{"compound": "reaction 4 RuCp2(g) + 26 Al(CH3)2Cl(g) → Ru4Al13(s) + 13 Al(CH3)Cl2(g) + 20 C2H2(g) + 39 CH3(g)", "method": "ωB97M(2) with measured sublimation enthalpies and rev-vdW-DF2's formation energy of the solid", "remark": "the same calculation in ωB97M-V missed its lab check", "ΔH(298 K) of reaction [eV]": 103.38}
{"compound": "monoclinic Al7 Ga1 N8", "space_group": "Cm", "system": "W at an interstitial site (W_i), ordered alloy, chemical potentials referenced to the elemental phases", "method": "hybrid DFT (HSE06)", "remark": "a lower state may be missing; a hybrid suits this metal reservoir poorly; not checked against measurements", "energy of formation for net charge 0 with the electron chemical potential at the VBM [eV]": 11.37, "energy of formation for net charge -2 with the electron chemical potential at the VBM [eV]": 21.55}
{"compound": "tetragonal moly disilicide", "space_group": "I4/mmm", "system": "C11b crystal, (110)[1-11] shear loading, hydrostatic confining pressure held at 8 GPa, other stresses relaxed, stress and strain exclude the hydrostatic preload", "method": "DFT (r2SCAN)", "volumetric strain at a shear strain of 21% [%]": 2.2, "volumetric strain at a shear strain of 24.5% [%]": 2.9, "volumetric strain at a shear strain of 28% [%]": 3.6, "volumetric strain at a shear strain of 31.5% [%]": 4.3}
{"compound": "amorphous In-Ga-O with In:Ga = 3:1", "system": "O atom (bonded to 3 In; 3.39 Å from the defect) at interstitial H (charge +1; as a hydroxyl; nearest metals In at 2.5 Å, In at 2.7 Å, In at 2.7 Å, Ga at 2.8 Å and Ga at 2.9 Å)", "method": "LAK on r2SCAN geometries", "remark": "such values missed their lab check; a learned potential made the glass; includes a lasting rearrangement of the glass", "¹⁷O quadrupole coupling C_Q (eQV_zz/h) [MHz]": 4.33}